Calculated properties

With r2SCAN, we obtain for ordered Sc0.75In0.25N (P4/mmm) (remark: without LO-TO splitting) a top zone-centre optical mode of 630 1/cm.